{"compound": "GeO2", "space_group": "P42/mnm", "system": "N migration by the interstitial mechanism, rutile, charge -1", "method": "r2SCAN", "3D migration energy barrier Em [eV]": 2.11}